Simulation summary

- cubic ordered In0.25Al0.75P (No. 215), bismuth replacing aluminum, chemically ordered alloy: DFT-HSE06 nearest-neighbor Bi-P distance (charge state +2) 2.57 angstrom, bismuth displacement from the lattice site in the +2 charge state 0.00 angstrom, nearest-neighbor Bi-P distance (charge state +1) 2.65 angstrom, bismuth displacement from the lattice site in the +1 charge state 0.00 angstrom, nearest-neighbor Bi-P distance (charge state 0) 2.70 angstrom, bismuth displacement from the lattice site in the 0 charge state 0.01 angstrom